Computed values

Task: estimate the optB88-vdW result for a sheet of ZrSn4S2Se8 (Cm) (1 layer).
Answer: VBM depth below vacuum 6.05 eV

Task: estimate the r2SCAN result for a (010) slab of Ga₂Al₂NP₃ (Cm, #8) (9.1 Å film) (remark: doubtful: the cell isn't fully relaxed).
Answer: VBM depth below vacuum 5.57 eV

Task: estimate the HSE06 result for a (001) slab of YSc₂N₃ (P4/nmm, #129) (13.8 Å film).
Answer: VBM depth below vacuum 3.13 eV

Q: What does r2SCAN give for a (001) slab of Ca₂LaSbO₆ (P2₁/c, #14) (12.3 Å film) (remark: doubtful: the cells may differ in a second way, such as a distortion that only some of them made, so their differences needn't come from the stated change)?
A: The VBM depth below vacuum is 4.44 eV.

Task: estimate the LDA result for a (100) film of Sr2NiO3Cl (about 8 Å thick, with Mn for the outermost Ni).
Answer: VBM depth below vacuum 3.92 eV

Q: What does HSE06 give for a (100) slab of CoVO₄ (C2/m, #12) (11.0 Å film)?
A: The VBM depth below vacuum is 9.51 eV.

Task: estimate the PBEsol result for a (101) slab of Ca₄InSb (P4/mmm, #123) (4.3 Å film).
Answer: VBM depth below vacuum 2.51 eV

Task: estimate the LDA result for a (110) slab of K₂PdF₄ (C2/m, #12) (15.0 Å film).
Answer: VBM depth below vacuum 4.79 eV

Q: What does SG4 give for a (010) slab of B₃NPAs (Cm, #8) (7.4 Å film)?
A: The VBM depth below vacuum is 5.37 eV.

Task: estimate the HSE06 result for a (100) slab of Ga₂BAs₃ (I-4m2, #119) (9.4 Å film).
Answer: VBM depth below vacuum 4.97 eV

Task: estimate the r2SCAN result for a neutral Se-on-Te antisite defect (site 1 of 4) in a sheet of BiSbTe₂Se (20-atom cell) (remark: doubtful).
Answer: VBM depth below vacuum 5.69 eV

Q: What does WC give for a (001) slab of Ba₂SnTe₃ (C2/c, #15) (4.5 Å film)?
A: The VBM depth below vacuum is 3.61 eV.

Q: What does PBEsol give for a (100) slab of Na₂CdSiSe₄ (I-4, #82) (13.4 Å film)?
A: The VBM depth below vacuum is 5.64 eV.

Q: What does PBEsol give for a (110) slab of Ag₂CdSiSe₂Te₂ (Fmm2, #42) (15.1 Å film)?
A: The VBM depth below vacuum is 5.25 eV.

Task: estimate the MS-B86bl result for a (100) slab of CdC₄N₂H₄Cl₂ (C2/m, #12) (5.8 Å film).
Answer: VBM depth below vacuum 6.28 eV

Task: estimate the HSE06 result for a (11-20) slab of Li₂Ba₂PSb (P-6m2, #187) (4.7 Å film).
Answer: VBM depth below vacuum 2.92 eV

Q: What does PBEsol give for the (110) surface of Li4UO5 (I4/m) (14.2 Å film)?
A: The VBM depth below vacuum is 5.44 eV.

Task: estimate the r2SCAN+rVV10 result for a 2D sheet of Hf₄S₇Se (Cm, #8) (1 layer).
Answer: VBM depth below vacuum 6.49 eV

Q: What does r2SCAN give for a (11-20) slab of RbErO₂ (R-3m, #166) (3.4 Å film) (remark: doubtful: the cell isn't fully relaxed)?
A: The VBM depth below vacuum is 4.00 eV.

Task: estimate the r2SCAN result for a (11-20) slab of Bi₂Sb₂Te₃ (R-3m, #166) (8.7 Å film).
Answer: VBM depth below vacuum 4.48 eV

Q: What does vdW-DF-cx give for a sheet of Zr2Se3Te?
A: The VBM depth below vacuum is 5.40 eV.

Q: What does r2SCAN give for a (11-20) slab of Cs₄HgP₂ (R-3m, #166) (9.2 Å film)?
A: The VBM depth below vacuum is 2.35 eV.

Q: What does vdW-DF3-opt2 give for a 2D sheet of AsP (R-3m, #166) (1 layer) (remark: doubtful)?
A: The VBM depth below vacuum is 5.82 eV.

Task: estimate the r2SCAN result for a (010) slab of Pb₃CdSeTe₃ (Amm2, #38) (8.8 Å film).
Answer: VBM depth below vacuum 4.85 eV